First-principles data

Task: estimate the PBEsol result for CuBeSe2 (I-42d) (-1% uniaxial strain along [110]).
Answer: density of states N(E) averaged over approximately E_F ± 0.2 eV 0.658 states/eV per atom, E_strain 0.431 meV/atom and uniaxial tensile stress (negative in compression) -0.654 GPa

Q: What does LDA give for AgNiIn2 (P3m1) (at 16 GPa) (remark: doubtful: the k-mesh, or the interpolation on it, may be too coarse)?
A: The density of states N(E) averaged over approximately E_F ± 0.2 eV is 0.448 states/eV per atom and the mean magnitude of the group velocity on the Fermi surface is 6.157 10⁵ m/s.

Task: estimate the HSE06 result for CaTiSe3 (Pm-3m).
Answer: density of states N(E) averaged over approximately E_F ± 0.2 eV 0.172 states/eV per atom

Task: estimate the r²SCAN+D3(BJ)-ATM+SOC result for CuAl2-type In2Ag (+1% uniaxial strain along [110]).
Answer: density of states N(E) averaged over approximately E_F ± 0.2 eV 0.379 states/eV per atom